Simulation summary

formula, symmetry, system, theory, remark, smallest-magnitude principal value of the ¹³C hyperfine tensor [MHz], ¹³C hyperfine tensor eigenvalue with the second-largest absolute value [MHz], A(¹³C) principal value (largest in magnitude) [MHz], core contribution to A_iso(¹³C) [MHz]
4H-silicon carbide, P63mc, "boron substitutional on carbon neighboring an oxygen interstitial, 4H polytype, charge 0, spin 1/2, on the hexagonal site of C, about Cs symmetry, nucleus: C with 4 Si at 1.86 to 1.90 Å, 3.0 Å from the atom with the most spin, mean of 2 alike", DFT-HSE06, this charge is never the stable one, 14.6, 14.8, 24.6, -3.20